{"formula": "tetragonal ZrO2 (P42/nmc)", "case": "in-plane lattice fixed to the polar phase's (001) plane at -1% biaxial strain, most stable orientation of this phase", "xc": "r²SCAN+rVV10", "mean Bader net atomic charge on zirconium [e]": 2.70, "mean Bader net atomic charge on oxygen [e]": -1.35}
{"formula": "Zr-doped monoclinic HfO2 (P21/c, 50% of cation sites) with the dopants successively filling adjacent cation planes perpendicular to the a axis of the polar phase", "case": "fully relaxed Hf16Zr16O64 supercell", "xc": "r²SCAN+rVV10", "mean Bader net atomic charge on zirconium [e]": 2.68, "mean Bader net atomic charge on hafnium [e]": 2.72, "mean Bader net atomic charge on oxygen [e]": -1.35}
{"formula": "75 cat.% Zr-doped tetragonal HfO2 (P42/nmc), dopants filling adjacent cation planes in turn normal to the polar-phase b axis", "case": "fully relaxed Zr24Hf8O64 supercell", "xc": "r²SCAN+rVV10", "mean Bader net atomic charge on zirconium [e]": 2.70, "mean Bader net atomic charge on hafnium [e]": 2.74, "mean Bader net atomic charge on oxygen [e]": -1.35}
{"formula": "centrosymmetric orthorhombic (Pbcn) HfO2 with Zr dopants on 25% of the metal sites", "case": "cell and ions relaxed to zero stress, single Hf24Zr8O64 SQS cell", "xc": "r²SCAN+rVV10", "mean Bader net atomic charge on zirconium [e]": 2.71, "mean Bader net atomic charge on hafnium [e]": 2.74, "mean Bader net atomic charge on oxygen [e]": -1.37}